{"formula": "ZnSTe (37.5% Te)/MgS heterojunction on a (001) ZnSe substrate", "xc": "HSE06+SOC", "band offset CBM(MgS) − CBM(ZnS0.625Te0.375) [eV]": 0.412, "band offset VBM(ZnS0.625Te0.375) − VBM(MgS) [eV]": 2.096, "calculated bandgap of ZnS0.625Te0.375 [eV]": 2.031, "calculated bandgap of MgS [eV]": 4.539}
{"formula": "Gd3Si5/diamond(110) interface", "xc": "r²SCAN with HSE06 band edges", "remark": "this method failed its lab check; 4f levels left out", "φBn [eV]": 4.26, "φBp [eV]": 1.04}
{"formula": "Pd3Sn/c-BN(001) interface", "xc": "DFT (r2SCAN)", "interface energy E_int [J/m^2]": 5.01}
{"formula": "film of crystalline Zr3HfN4 on a-HfO2, interfacial oxygen 2 nm⁻²", "xc": "DFT (r2SCAN)", "remark": "a learned potential made the glass", "vacuum work function of the separated metal slab [eV]": 4.686, "unrelaxed Wad [J/m^2]": 4.029}